Simulation summary

ordered In0.75Ga0.25Te0.5Se0.5 [P3m1], uniaxially strained by -4.5% along [1-100] / r2SCAN+rVV10 / lowest zone-center optical phonon frequency (negative if imaginary) 13.76 1/cm
BiFeO3 [R3m] / LDA / net magnetic moment μ 0.69 μB per atom; vs expt.: BiFeO3 (perovskite): saturation moment per atom = 0.01 μB (in a saturating field, 5 K, weak ferromagnetism of canted antiferromagnet, epitaxial film, SQUID magnetometry)
Mg2SO [P4/mmm] / PBEsol / calculated E_gap 3.12 eV
TaWCo6 [P-6m2], uniaxially strained by -1% along [0001] / PET-OMat-S (machine-learned potential) / V/N 11.7 Å^3/atom
ordered In0.375Ga0.25Al0.375P [Cm], ε_biax = -1.5% in the (001) plane / PET-MAD-S 1.6 (machine-learned potential) / V/N 21.8 Å^3/atom
PdNiSi2 [P2_1/m], ε_biax = +0.75% in the (001) plane / PET-MAD-S 1.6 (machine-learned potential) / V/N 13.5 Å^3/atom
ordered HgS0.25Se0.25Te0.5 [P3m1] / PBE (remark: without LO-TO splitting) / highest-frequency Γ mode without LO–TO splitting 220 1/cm
A15 Zr3Sn / PBE (remark: without LO-TO splitting) / highest-frequency Γ mode without LO–TO splitting 238 1/cm